First-principles data

Q: What does r2SCAN give for Zr3O (space group R32)?
A: The energy of formation is -1.52 eV per atom.

Task: estimate the r²SCAN+rVV10 result for FrSrAs (space group P4/nmm).
Answer: electrons per atom (filled shells, As 4s) 1.8, band centre from the valence band top (filled shells, As 4s) -8.72 eV, electrons per atom (filled shells, As 4p) 4.9 and band centre from the valence band top (filled shells, As 4p) -0.60 eV